Calculated properties

PBEsol predicts that the magnesium cadmium sulfide MgCd5S6 (space group P3m1, #156) has a lowest q = 0 optical phonon frequency ν_opt (minus sign if imaginary) of 26.46 cm⁻¹, an average κ_L at room temperature of 9.527 W/(m·K), a 300 K lattice thermal conductivity (LTC) transverse to the c axis of 10.78 W/(m·K) and a direction-averaged lattice contribution to the thermal conductivity at room temperature with every element isotopically pure of 9.915 W/(m·K).
PBEsol gives the zirconium tin hydride Zr3SnH (space group Pm-3m, #221) a lowest q = 0 optical phonon frequency ν_opt (minus sign if imaginary) of 148.3 cm⁻¹.
HSE06 predicts that Ga2 S4 Sb1 (space group I4/m, #87) (+0.8% biaxial strain in the (001) plane) has a lowest q = 0 optical phonon frequency ν_opt (minus sign if imaginary) of -46.85 cm⁻¹.
HSE06 gives the Ti-W-Al compound Ti2WAl (space group P4/mmm, #123) a lowest q = 0 optical phonon frequency ν_opt (minus sign if imaginary) of 188.3 cm⁻¹.
SevenNet-0 (machine-learned potential) gives Ba2 Ge5 Pd2 Si1 (space group Amm2, #38) (+1.2% shear strain between [010] and [100]) a lowest q = 0 optical phonon frequency ν_opt (minus sign if imaginary) of 42.48 cm⁻¹.
LDA predicts that the lead tin iodide Pb2SnI6 (space group R-3m, #166) has a lowest q = 0 optical phonon frequency ν_opt (minus sign if imaginary) of 14.89 cm⁻¹.
PET-OMat-S (machine-learned potential) predicts that the Sc-Zr-Ru-Rh compound ScZrRuRh (space group F-43m, #216) has a lowest q = 0 optical phonon frequency ν_opt (minus sign if imaginary) of 159.8 cm⁻¹.
r2SCAN gives the strontium gold arsenide Sr2AuAs (space group Fm-3m, #225) (on the lattice of Ca2AuAs) a lowest q = 0 optical phonon frequency ν_opt (minus sign if imaginary) of 89.32 cm⁻¹.
r2SCAN gives K2AgSb (space group Cmcm) a lowest q = 0 optical phonon frequency ν_opt (minus sign if imaginary) of 55.87 cm⁻¹, a direction-averaged optical dielectric constant of 6.489 and a static refractive index n(0) averaged over directions of 2.547.
PET-OMat-S (machine-learned potential) predicts that Al2 In2 N3 Sb1 (space group Pm, #6) has a lowest q = 0 optical phonon frequency ν_opt (minus sign if imaginary) of 65.22 cm⁻¹.
r2SCAN gives the gallium aluminum arsenide GaAl3As4 (space group P-43m, #215) (-3% biaxial strain in the (001) plane) a lowest q = 0 optical phonon frequency ν_opt (minus sign if imaginary) of 89.72 cm⁻¹, an average κ_L at room temperature of 50.87 W/(m·K), a 300 K lattice thermal conductivity (LTC) transverse to the c axis of 49.10 W/(m·K), a c-axis component of the lattice thermal conductivity tensor at room temperature of 54.39 W/(m·K) and a direction-averaged lattice contribution to the thermal conductivity at room temperature with every element isotopically pure of 51.55 W/(m·K).
GAM gives As1 Ba2 F2 Sb1 Zn2 (space group P4mm, #99) (-1% uniaxial strain along [100]) (remark: doubtful: the k-mesh, or the interpolation on it, may be too coarse) a lowest q = 0 optical phonon frequency ν_opt (minus sign if imaginary) of -30.21 cm⁻¹.
PBEsol predicts that the beryllium zinc sulfide BeZn2S3 (space group Imm2, #44) has a lowest q = 0 optical phonon frequency ν_opt (minus sign if imaginary) of 93.43 cm⁻¹, a direction-averaged optical dielectric constant of 5.849 and a static refractive index n(0) averaged over directions of 2.418.
HSE06 gives Br1 Cl2 Cu2 Hg1 I1 (space group P1, #1) (+0.8% biaxial strain in the (001) plane) a lowest q = 0 optical phonon frequency ν_opt (minus sign if imaginary) of 32.01 cm⁻¹.
PET-OMat-S (machine-learned potential) gives NbMo6 (space group R-3m) a lowest q = 0 optical phonon frequency ν_opt (minus sign if imaginary) of 166.2 cm⁻¹.
r2SCAN predicts that the Rh-Sn compound RhSn2 (space group I4/mcm, #140) has a lowest q = 0 optical phonon frequency ν_opt (minus sign if imaginary) of 90.28 cm⁻¹.